[HSE06-D3(BJ)//r²SCAN+rVV10] clean Cr2O3(01-12), reaction Cr* + HCOOH(g) → Cr(HCOO)* + H* (on O) at a top Cr atom (originally bonded to 5 O), cell area 1.32 nm² (remark: not checked against measurements): reaction energy of the ligand's uptake = -2.57 eV
[r²SCAN with semicore states] low-density amorphous InGaZnO4 (5.24 g/cm³), In atom (bonded to 5 O at 2.07 to 2.21 Å), sample 2, generated by quenching, no defect introduced (remark: such values missed their lab check, which had only other elements; a learned potential made the glass): quadrupole coupling C_Q of ¹¹⁵In = -115 MHz